When N-site S ($\mathrm{S_{N}}$) (next to 1 In, 2 Sc and 3 Y) in Y$_3$Sc$_3$In$_2$N$_8$ (No. 10) (1/16 substitution) is calculated with SCAN+rVV10 (remark: doubtful: it includes the strain energy of another functional's geometry), the substitution energy is 0.94 eV.
When TiNi9Si2 (P4/mmm) is calculated with PBEsol, the N(E) within ~0.4 eV of E$_F$ is 0.608 states/eV per atom.
We ran MACE-MPA-0 (machine-learned potential) on SrS$_2$ (No. 15) and found that its V/N is 26.3 Å³/atom.
We ran r2SCAN on Ca$_4$GeTe$_5$ (No. 79) and found that its calculated bandgap energy is 2.13 eV.
When a (100) film of MnNi4Ge (about 11 Å thick (on the ordered crystal's own axes), with Fe for the outermost Ni) is calculated with r2SCAN (remark: doubtful), the vacuum work function is 3.83 eV.
When Hg3Zn2Te5 (C2) is calculated with HSE06, the lattice parameter a is 14.26 Å, the length of lattice vector b is 6.395 Å, the unit-cell parameter c is 10.08 Å, the theoretical density is 6.980 g/cm³, the mean NN distance is 2.716 Å and the angle β between the conventional lattice vectors a and c is 134.8 °.
When Fe$_4$Al$_3$Si (No. 123) is calculated with PBEsol, the lattice parameter a is 2.807 Å, the unit-cell parameter c is 11.31 Å, the theoretical density is 6.195 g/cm³, the mean NN distance is 2.421 Å and the closest atom–atom distance is 2.370 Å.
When Sc$_3$In$_3$TiSe$_8$ (No. 166) is calculated with PET-OMat-S (machine-learned potential), the shear modulus (VRH average) is 22.61 GPa, the E$_{Hill}$ is 55.93 GPa, the C$_{11}$ is 74.28 GPa, the C$_{12}$ is 19.59 GPa, the C$_{13}$ is 19.25 GPa and the C$_{33}$ is 56.33 GPa.